Simulation summary

Calculations on La on Zr's site next to Si on Zr's site in monoclinic ZrO2 (P21/c) (charge 0, spin 1/2, about C1 symmetry, nucleus: La with 8 O at 2.22 to 2.94 Å, part of the defect, 4.59 Å from the atom with the most spin) with PBEsol on HSE06 geometries (remark: a lower, rearranged state exists) yield an atomic spin population (Voronoi partitioning) of 0.012 electrons.
Calculations on Nb in place of one Si atom in the top plane of the Si-terminated MnP-type RhSi(011) surface (axes b < a < c) with BEEF-vdW on rescaled rev-vdW-DF2 geometries (remark: the same calculation in rev-vdW-DF2 missed its lab check on pure metals; reference state: a whole plane shifted sideways, so it may depend on the slab's size) yield a segregation energy ΔE_seg referenced to a like site 4.2 Å beneath the surface (negative values favour this site) of -0.31 eV.
Calculations on O on the P site complexed with Mg on the Ga site in 3C-GaP (charge -1, spin 1/2, about Cs symmetry, nucleus: Ga with 3 P at 2.36 to 2.38 Å, with the most spin) with r²SCAN on HSE06 geometries yield an atomic spin population (Voronoi partitioning) of 0.409 electrons.
Calculations on a C atom (in C9H17N2O3Zr; bonded to 3 H and N; one of 4 alike) of the adsorbed product of the step O-Zr(C5H5)(NMe2)2* + O3 → O-Zr(NMe2)2(C5H5O3)* (earlier: ZrCp(NMe2)3 binds at O-H and loses NMe2 as HNMe2) on hydroxylated α-cristobalite SiO2(101) (single silanols, 4.9 OH/nm²) (at a coverage of 0.61/nm²) with PBEsol ΔSCF on r²SCAN+rVV10 geometries (remark: not checked against measurements; the product may have lower forms) yield a ΔEB(C 1s) vs. gas-phase CpZr[N(CH3)2]3 (C bonded to 3 H and N) of 0.01 eV.
With r²SCAN+rVV10, we obtain for the reaction O(surface) + Br2(g) → 2 Br(surface) + 1/2 O2(g) on initially clean α-Al2O3(1-102) surface with 6.6 O atoms per nm² each replaced by 2 Br (surface area of 1.22 nm² per cell) (remark: not checked against measurements; a rebuilt layer, which a real surface needn't reach) a mean ΔE_rxn from zero up to this coverage of 1.03 eV.
Calculations on a cluster of 6 Mn atoms on the bare GaAs(110) surface (non-reacted adsorption configuration) with PBEsol (remark: the same calculation in r2SCAN+rVV10 missed its lab check; a larger cell may hold a lower, longer shape; rests on an intact structure that is metastable against reacting with the surface; its magnetic state differs between methods; the flat form isn't level) yield a relative energy of the upright or heaped isomer with respect to the flat-lying isomer of 0.23 eV.
With HSE06, we obtain for Be in an interstitial position complexed with Mn on the Ga site in wurtzite GaN (lowest-energy structure taken separately for each charge) (remark: the pair may not be bound; a charge isn't stable at this strain; not checked against measurements) a thermodynamic transition level ε(+3/+2) relative to the valence band maximum under +2% biaxial strain in the (001) plane of -0.089 eV.
With r²SCAN+rVV10, we obtain for the reaction Zr* + 4 F* + 2 Si(CH3)3(OCH3)(g) → Zr vacancy + ZrF2(OCH3)2(g) + 2 SiF(CH3)3(g) at a top Zr atom (originally bonded to 6 F) on amorphous ZrF4 (1.39 nm² cell) (remark: this method missed its lab check on which materials etch; one site of one small amorphous model) an energy of the overall reaction per atom removed of 2.72 eV.
Calculations on a Ge dangling bond (backed by two Si and one Ge) near the interface of SiO2 on relaxed Si0.5Ge0.5(001) (0.5 Å into the Si0.5Ge0.5 from interface 2, total charge 0, reaction: Ge• + H2O → Ge-OH + H) with LC-ωPBE (remark: one path at one site in one model; the released atom ends up bonded, not free; not checked against measurements) yield a ΔEIS vs. DB⁰ + H2O(g) of 0.04 eV, an energy at the top of the minimum-energy path relative to the unreacted neutral dangling bond and isolated H2O of 1.36 eV and a final-state energy relative to the isolated neutral dangling bond and gas-phase H2O of 0.20 eV.
Calculations on one monolayer of SnGeSe2 in the SnS structure type, oriented with Ge,Se above and Sn,Se below (structure relaxed starting from a polar configuration) with r2SCAN (remark: not checked against measurements) yield a VBM relative to the vacuum level above of -5.190 eV and an E_CBM w.r.t. the vacuum above the top surface of -3.736 eV.
With harmonic transition-state theory on optB88-vdW//rev-vdW-DF2, we obtain for the elementary step Hf(N(CH3)2)3(NH)* → Hf(N(CH3)2)3* + NH* on the Hf/N-terminated HfN(100) surface (remark: the same calculation in rev-vdW-DF2 missed its lab check on barriers) a log10 of the forward rate constant in s⁻¹ at 200 °C of -9.5, a log10 of the forward rate constant in s⁻¹ at 300 °C of -5.7, a log10 of the forward rate constant in s⁻¹ at 400 °C of -3.0 and a log10(k_rev/s⁻¹) at 300 °C, per site at unit coverages of 9.8.
Calculations on the reaction Mo(CH2CHCH2)Cp(CO)2* → Mo(CH2CHCH2)(CO)2* + (Cp)* on Mo(110) precovered with 11.4 O per nm² (in-plane cell area 1.75 nm²) with r²SCAN+rVV10//rev-vdW-DF2 (remark: the same calculation in rev-vdW-DF2 missed its lab check on clean surfaces' barriers; the layer has a lower arrangement that the search missed; the layer rearranges into a higher form than its reference, and a lower one may exist; a lower path may have been missed; only an estimate, as no saddle converged; DFT didn't follow the whole path) yield a TS energy vs. gas-phase reactant of 1.32 eV.
Calculations on the gas-phase insertion Ti(N(CH3)2)2Cl2 + SiF2 → Ti(N(CH3)2)2(SiClF2)Cl with r²SCAN-D4//ωB97X-D3(BJ) (remark: the same calculation in ωB97M-V missed its lab check on transition metals' reaction enthalpies) yield an enthalpy change from reactants to products at 298 K of -86.7 kJ/mol.
Calculations on the gas-phase ligand-exchange reaction NbHF4 + SiH4 → NbH2F3 + SiH3F with r²SCAN-D4//ωB97X-D3(BJ) (remark: not checked against measurements) yield an enthalpy change from reactants to products at 298 K of 60.3 kJ/mol.
With ωB97M-V//ωB97X-D3(BJ), we obtain for gaseous CoCpF a ground-state spin multiplicity of 4.
With r2SCAN, we obtain for Be on the Nb site in NbSi2 (niobium silicide) (P6222) (remark: not checked against measurements) a Be impurity formation energy, referenced to bulk Be and bulk Nb of 3.97 eV.